Simulation summary

Sc2Te3 [C2/m] | r2SCAN with spin-orbit coupling | E<sub>inv</sub> (r2SCAN, negative for inverted bands): -0.76 eV